## AlInLaSn (space group Pmmm)
PBEsol results
bulk modulus B: 64 GPa

## Rh2ZnGe (space group P4/mmm)
PET-MAD-S 1.6 (machine-learned potential) results
bulk modulus B: 168 GPa

## Li2S2Sr (space group P-3m1)
rev-vdW-DF2 results
bulk modulus B: 45 GPa

## S7TeZr4 (space group R3m)
PBEsol results
bulk modulus B: 40 GPa

## Mg4Au4AlGa3 (space group P-43m)
PBEsol results
bulk modulus B: 79 GPa

## Cu2ZrP2 (space group P-3m1)
PET-OMAD-S (machine-learned potential) results
bulk modulus B: 130 GPa

## CuGaNiSr (space group R3m)
PBEsol results
bulk modulus B: 66 GPa

## Al2BaO6Pb (space group R-3)
HISS results
bulk modulus B: 116 GPa

## S4WZr (space group P2/m)
HSE06+D3(BJ) results
bulk modulus B: 57 GPa

## Ge4Mg3O12Zn (space group C2)
PBEsol results
bulk modulus B: 123 GPa

## Sn5S4Se (space group R-3m)
PBEsol results
bulk modulus B: 60 GPa

## Ga5AlP3As3 (space group P3m1)
PET-MAD-S 1.6 (machine-learned potential) results
bulk modulus B: 71 GPa

## AuGaZr (space group P6_3mc)
PET-OMat-S (machine-learned potential) results
bulk modulus B: 118 GPa

## Al4RhRu3 (space group Pmmm)
MACE-MPA-0 (machine-learned potential) results
bulk modulus B: 198 GPa

## BiRhZr (space group F-43m)
PET-OMat-S+D3(BJ) (machine-learned potential) results
bulk modulus B: 152 GPa

## F3O3Rb3W (space group R3)
PBEsol results
bulk modulus B: 32 GPa

## Ru4NiAl5 (space group P4/mmm)
PBEsol results
bulk modulus B: 208 GPa

## Co2Pd3Pt3 (space group Fmmm)
EAM (force field) results
bulk modulus B: 259 GPa

## LaTaTe4 (space group Cmc21)
MACE-MPA-0 (machine-learned potential) results
bulk modulus B: 38 GPa

## CuGa4Ni2 (space group I4/mmm)
SevenNet-l3i5 (machine-learned potential) results
bulk modulus B: 118 GPa

## CaGa3Al4 (space group P4/mmm)
HSE06 results
bulk modulus B: 62 GPa

## Li4NBr (space group R-3m)
PET-MAD-S 1.6 (machine-learned potential) results
bulk modulus B: 38 GPa

## K2O6RuTa (space group Fm-3m)
PBEsol results
remark: doubtful
bulk modulus B: 195 GPa

## Al2C4Mo3W3 (space group P3m1)
PBEsol results
bulk modulus B: 242 GPa

## AsB3GaSb3 (space group Pmm2)
PET-MAD-S 1.6 (machine-learned potential) results
bulk modulus B: 91 GPa

## Ag2BaMg2 (space group I4/mmm)
HSE06 results
bulk modulus B: 34 GPa

## AgBiO8W2 (space group P-1)
PBEsol results
bulk modulus B: 87 GPa

## S2TlY (space group C2/m)
PBEsol results
bulk modulus B: 51 GPa

## Ag2Ca4CoCuN2 (space group I4/mmm)
SevenNet-l3i5 (machine-learned potential) results
bulk modulus B: 61 GPa

## Cs2Ag2SeTe (space group P-6m2)
PBEsol results
bulk modulus B: 29 GPa

## Nb3Pd (space group Pm-3n)
PET-OMAD-S (machine-learned potential) results
bulk modulus B: 177 GPa

## Cd4SSe2Te (space group I-42m)
PET-MAD-S 1.6+D3(BJ) (machine-learned potential) results
bulk modulus B: 50 GPa